Simulation summary

Compound; Symmetry; System; Theory; Remark; Result
trigonal Ga2AsSb; P3m1; -; PET-MAD-S 1.6 (machine-learned potential); -; lowest optical phonon frequency at Γ (imaginary shown as negative) 56.77 cm-1
LuBi2FeO6; R-3; at 20 GPa; DFT (PBEsol); -; "density of states within about 0.2 eV of the Fermi energy 0.421 states/eV per atom; spin polarization P close to the Fermi level -99.47 %; largest local spin magnetic moment μ_spin 0.879 μB"
rhombohedral Si2C3; R3m; -; Tersoff (force field); doubtful: it relaxed to a cell whose proportions differ from the given one's by over 8%; mean atomic volume 10.0 A^3/atom
cubic Na3As; Fm-3m; -1% [110] uniaxial strain; optB88-vdW; -; "E_strain 0.202 meV atom⁻¹; uniaxial stress σ (positive in tension) -0.298 GPa"
In3AlO6; R3; +1.6% biaxial strain in the (0001) plane; r2SCAN meta-GGA; -; average electron effective mass 0.21 m₀
Mn4Te3Se; R-3m; -; DFT (PBEsol); -; largest local spin magnetic moment μ_spin 3.937 μB
VSn2S6; -; two-dimensional (2D) nanosheet; DFT (PBEsol); -; work function Φ 6.00 eV
trigonal AlBN2; P3m1; -0.8% (0001) biaxial strain; DFT (PBE); -; mean atomic volume 8.3 A^3/atom